r²SCAN predicts that a free-standing (101) slab, 1.12 nm thick, of copper dialuminide (space group I4/mcm) (18 atomic layers, both faces Al-terminated and cut 0.34 Å above the next Cu layer, with 4.3 F atoms/nm² adsorbed in an ordered layer on the top face, 300 K, current along [1-1-1], by projection on atomic spheres) has a ballistic conductance fraction on the F adatoms of 1.0 %, a fraction of the ballistic conductance carried by layer 1 from the top (Al) of 2.1 %, a fraction of the ballistic conductance carried by layer 2 from the top (Cu) of 8.6 %, a fraction of the ballistic conductance carried by layer 3 from the top (Al) of 4.0 %, a fraction of the ballistic conductance carried by layer 4 from the top (Al) of 4.0 % and a fraction of the ballistic conductance carried by layer 5 from the top (Cu) of 8.9 %.
r²SCAN predicts that a free-standing (111) slab, 1.82 nm thick, of OsAl (space group Pm-3m) (21 atomic layers, both faces Al-terminated, 300 K, current along [10-1], by projection on atomic spheres) has a fraction of the ballistic conductance carried by layer 1 from the top (Al) of 1.3 %, a fraction of the ballistic conductance carried by layer 2 from the top (Os) of 10.7 %, a fraction of the ballistic conductance carried by layer 3 from the top (Al) of 0.4 %, a fraction of the ballistic conductance carried by layer 4 from the top (Os) of 9.3 %, a fraction of the ballistic conductance carried by layer 5 from the top (Al) of 0.3 % and a fraction of the ballistic conductance carried by layer 6 from the top (Os) of 9.6 %.
PBEsol predicts that a free-standing (111) slab, 1.13 nm thick, of platinum (space group Fm-3m) (5 atomic layers, with 7.5 N atoms/nm² adsorbed in an ordered layer on the top face, 300 K, current along [10-1], by projection on atomic spheres) (remark: the adsorbed layer is unstable against desorbing as molecules) has a ballistic conductance fraction on the N adatoms of 1.5 %, a proportion of the total ballistic conductance G_bal in atomic plane 1, counting from the top of 8.3 %, a proportion of the total ballistic conductance G_bal in atomic plane 2, counting from the top of 18.5 %, a proportion of the total ballistic conductance G_bal in atomic plane 3, counting from the top of 22.9 %, a proportion of the total ballistic conductance G_bal in atomic plane 4, counting from the top of 26.3 % and a proportion of the total ballistic conductance G_bal in atomic plane 5, counting from the top of 22.6 %.
r²SCAN gives a free-standing (111) slab, 0.87 nm thick, of titanium disilicide (space group Fddd) (with a the shortest axis and c the longest, 14 atomic layers, both faces Si-terminated and cut 0.28 Å above the next Si layer, with 4.4 H atoms/nm² adsorbed in an ordered layer on the top face, 300 K, current along [1-10], by projection on atomic spheres) a ballistic conductance fraction on the H adatoms of 0.2 %, a fraction of the ballistic conductance carried by layer 1 from the top (Si) of 2.5 %, a fraction of the ballistic conductance carried by layer 2 from the top (Si) of 2.3 %, a fraction of the ballistic conductance carried by layer 3 from the top (Si) of 2.5 %, a fraction of the ballistic conductance carried by layer 4 from the top (Ti) of 17.2 % and a fraction of the ballistic conductance carried by layer 5 from the top (Ti) of 14.9 %.